First-principles data

Calculations on intermetallic YCo4Ga [F-43m] with HSE06 yield a lowest optical phonon at the zone centre (negative if imaginary) of 109.3 cm⁻¹.